Simulation summary

Formula, Symmetry, Case, lab value, Method, Result
Ir3Zn, P63/mmc, -, -, r2SCAN meta-GGA, formation energy 0.07 eV per atom
monoclinic Zn3Mo2O9, "P21/m, no. 11", -, -, DFT (PBEsol), mean surface energy of the equilibrium shape 0.41 J/m²; share of the equilibrium shape on its main form of face 31 %; flatness of the equilibrium shape 1.208; elongation of the equilibrium shape 1.05; sphericity of the equilibrium shape 0.85; formation energy of a 5 nm particle -1.726 eV per atom
(001) orthorhombic Rh5Ga6 surface, "Immm, no. 71", -, -, r2SCAN meta-GGA, surface energy 1.21 J/m²
orthorhombic BiCuTe2, "Pnma, no. 62", -, -, r2SCAN+D4, net magnetic moment 0.00 μB per atom
rhombohedral As2Te2Se, "R-3m, no. 166", aluminum at an interstitial site, -, "the study of a defect (r2SCAN+rVV10, against HSE06's band edges)", "defect's formation energy in mid-gap, under the growth that favours it 1.59 eV; interstitial's formation energy in mid-gap, from its element -0.54 eV"
(213) anatase TiO2 surface, "I41/amd, no. 141", -, "TiO2 (anatase, I41/amd): mean surface energy 0.7 J/m²", r2SCAN meta-GGA, surface energy 0.89 J/m²
triclinic Cu8Ga7RhO16, "P1, no. 1", -, -, r2SCAN meta-GGA, density 5.97 g/cm³; energy above competing phases 203 meV/atom; cohesive energy 4.40 eV/atom
Mn2NbS6, C2/m, (20-1) surface, -, r2SCAN meta-GGA, work function 5.51 eV
rhombohedral Li2TaNbO6, "R3, no. 146", oxygen vacancy, -, "the study of a defect (r2SCAN, against HSE06's band edges)", "defect's formation energy in mid-gap, under the growth that favours it -0.38 eV"
monoclinic YSbSe3, "P21/m, no. 11", -, -, TASK, calculated excess of the least direct gap over the band gap in TASK 0.38 eV
monoclinic K3YF6, -, -, -, r2SCAN meta-GGA, density 2.88 g/cm³; energy above competing phases 22 meV/atom; cohesive energy 4.76 eV/atom
Ce2Co12Si7, P-6, -, -, r2SCAN meta-GGA, largest atomic moment 1.23 μB; magnetisation 0.22 T; size of the spin polarisation at Fermi level 37 %; lead of parallel spins over the best other order 11 meV per magnetic atom
(0001) rhombohedral Ca2Pd3Ge surface, "R-3m, no. 166", -, -, r2SCAN+rVV10, work function 2.83 eV
(001) monoclinic NaNi2O4 surface, "P2/m, no. 10", -, -, r2SCAN+U, surface energy 0.57 J/m²
K3V3O8, P-3m1, (0001) surface, -, r2SCAN+U, adsorption energy of H2O on a metal or metalloid ion -0.90 eV; adsorption energy of CO on a metal or metalloid ion -0.17 eV; adsorption energy of CO on a metal or metalloid ion less that of H2O 0.73 eV
monoclinic Zn16Hf7NbO32, "C2/m, no. 12", -, -, r2SCAN meta-GGA, formation energy -2.44 eV per atom